{"compound": "TiZn5Sb", "space_group": "P4/mmm", "method": "r²SCAN", "density of states within about 0.2 eV of the Fermi level [states/eV per atom]": 0.517}
{"compound": "C16 Zr2Ni", "space_group": "I4/mcm", "method": "vdW-DF-cx", "remark": "without LO-TO splitting", "top optical phonon [cm-1]": 213}
{"compound": "Cd₃AlB₈", "space_group": "P6/mmm", "method": "PBEsol", "volume [Å³/atom]": 10.3}
{"compound": "ScAg₂GaS₄", "space_group": "I4̄", "method": "MACE-MPA-0 (machine-learned potential)", "elastic constant C44 [GPa]": 20.01, "Poisson's ratio (Hill average)": 0.383, "longitudinal speed of sound in a polycrystal [km/s]": 4.174, "transverse speed of sound in a polycrystal [km/s]": 1.819, "elastic Debye temperature [K]": 213.5}